Calculated properties

Formula  Space group  Case  Functional  Result
orthorhombic Bi$_{4}$AuPd$_{5}$  #71  -  BEEF-vdW  density of states N(E) averaged over approximately E$_{F}$ ± 0.2 eV 0.485 states/eV per atom
tetragonal In$_{2}$Zr$_{6}$N  #123  +0.5% uniaxial strain parallel to [110]  r2SCAN meta-GGA  density of states N(E) averaged over approximately E$_{F}$ ± 0.2 eV 0.932 states/eV per atom; strain energy E$_{s}$ 0.139 meV/atom; uniaxial tensile stress (negative in compression) 0.549 GPa
NbWIrCu  Pmm2  -  MS2  density of states N(E) averaged over approximately E$_{F}$ ± 0.2 eV 0.610 states/eV per atom; average Fermi velocity 4.268 10⁵ m/s
cubic InAg  #221  -  TPSS  density of states N(E) averaged over approximately E$_{F}$ ± 0.2 eV 0.393 states/eV per atom; average Fermi velocity 11.90 10⁵ m/s
trigonal Mo$_{4}$Al$_{2}$Nb$_{3}$  #164  -  vdW-DF  density of states N(E) averaged over approximately E$_{F}$ ± 0.2 eV 0.652 states/eV per atom
tetragonal ZnPd$_{4}$Sr$_{2}$Si$_{3}$  #115  -  OFR2  density of states N(E) averaged over approximately E$_{F}$ ± 0.2 eV 0.505 states/eV per atom
Ga2Te3  Fmm2  -  DFT-LDA  density of states N(E) averaged over approximately E$_{F}$ ± 0.2 eV 0.475 states/eV per atom
rhombohedral ZrHf$_{5}$Se$_{3}$  #146  with the lattice vectors of Hf$_{5}$ZrS$_{3}$  SCAN  density of states N(E) averaged over approximately E$_{F}$ ± 0.2 eV 0.254 states/eV per atom
infinite-layer CuSrO$_{2}$  #123  uniaxial ε_[001] = +1.5%, ε$_{⊥}$ = 0  PBEsol+SOC  density of states N(E) averaged over approximately E$_{F}$ ± 0.2 eV 0.182 states/eV per atom; average Fermi velocity 6.673 10⁵ m/s
monoclinic SnAgGe$_{2}$Te$_{4}$  #10  -0.75% uniaxial strain parallel to [010]  TM  density of states N(E) averaged over approximately E$_{F}$ ± 0.2 eV 0.441 states/eV per atom
rhombohedral PtP  #166  ε$_{biax}$ = -4.5% in the (0001) plane  HSE06 hybrid DFT  density of states N(E) averaged over approximately E$_{F}$ ± 0.2 eV 0.382 states/eV per atom; average Fermi velocity 8.109 10⁵ m/s
cubic SnSc$_{4}$Te$_{3}$  #221  -  HSE06 hybrid DFT  density of states N(E) averaged over approximately E$_{F}$ ± 0.2 eV 0.313 states/eV per atom